First-principles data

Calculations on a two-dimensional structure of rhombohedral indium monoselenide (2 layers) with PBE+D3(BJ) yield an electron effective mass m* of 0.15 m_0. With DFT (PBEsol), we obtain for IrCS₄ in P2₁/c a DOS near E_F (about ±0.4 eV) of 0.135 states/eV per atom, a shear modulus (VRH average) of 38.95 GPa and a Young's modulus E in the Hill approximation of 96.19 GPa. With DFT (PBEsol), we obtain for CaCuP in P6₃/mmc (remark: doubtful: the average over energy may be far from the value at the Fermi level itself, and can even change the other way) a DOS near E_F (about ±0.4 eV) of 0.216 states/eV per atom. Calculations on the (001) surface of Ni2GeSi in P21 (9.4 Å film) with DFT (PBE) yield a γ_surf of 0.70 J/m2. Calculations on ordered Sc₀.₈In₀.₂N in C2/m with DFT (PBEsol) yield a K_0 of 205 GPa. With AM05, we obtain for Pd₆Te₅Se in R32 a DOS near E_F (about ±0.4 eV) of 0.525 states/eV per atom. Calculations on the (110) surface of NbC (niobium carbide) in F4̄3m (5.1 Å film) with rev-vdW-DF2 yield a DOS near E_F (about ±0.2 eV) of 0.570 states/eV per atom. Calculations on a boron atom occupying a carbon lattice site in TaNb₂CN₂ in C2 (under +2.4% of biaxial strain in the (100) plane (on the ordered crystal's own axes), 1 in 4) with DFT (PBEsol) yield a DOS near E_F (about ±0.4 eV) of 0.465 states/eV per atom. Calculations on a carbon atom occupying a nitrogen lattice site (site 1 of 2) in β-silicon nitride in P6₃/m (1 in 16) with DFT (LDA) (remark: doubtful: it includes the strain energy of another functional's geometry) yield a ΔE_sub of 4.62 eV. Calculations on the (001) surface of α-cristobalite silica in P4₁2₁2 (7.1 Å film) with DFT (PBE) yield an electron affinity of 4.50 eV. Experimentally, SiO2 (phase not stated) has an electron affinity of 0.9 eV. With PBE0, we obtain for a silicon atom occupying a phosphorus lattice site in α-BaSnP₂O₈ (25% Si) a calculated max. energy gap near E_F of 4.086 eV, a calculated energy separation between the highest filled and lowest empty states of 2.353 eV, a total magnetic moment per cell of 1 Bohr magnetons and a maximum site-projected spin moment of 0.665 Bohr magnetons. In experiments on undoped BaSnP2O8 (C2/m), the optical gap is 3.65 eV (UV absorption edge, UV-Vis absorption). With rSCAN, we obtain for 3R-molybdenum disulfide in R3m an electron effective mass m* of 0.61 m_0. When MoS2 (P63/mmc) is measured, the electron mass is 0.85 m_e (approximate, electron-doped surface layer, density of order 1e13 cm-2, ARPES). Calculations on the (100) surface of Hf₄AgCu in C2/m (22.7 Å film) with DFT (PBEsol) yield a DOS near E_F (about ±0.2 eV) of 0.995 states/eV per atom. With DFT (PBE), we obtain for a neutral arsenic-site vacancy (site 2 of 4) in ordered In₀.₆Ga₀.₄P₀.₂As₀.₈ in Cm (30-atom cell, from the pure elements) a formation enthalpy of 2.75 eV. With DFT (r2SCAN), we obtain for a neutral Sn-on-Si antisite in GeSiCSn in P63mc (32-atom cell) a DOS near E_F (about ±0.4 eV) of 0.068 states/eV per atom. With hybrid DFT (HSE06), we obtain for the (100) surface of ordered AlP₀.₄As₀.₆ in I4̄m2 (4.0 Å film) a calculated band-gap energy of 2.80 eV.